DFT results

NpIr2Si2 in P4/nmm (+1.5% uniaxial strain along [001]) was studied in PET-OMat-S (machine-learned potential) (remark: not the ground state), where its E(ε) − E(0) equals 2.152 meV per atom and its uniaxial stress σ (positive in tension) equals 2.617 GPa.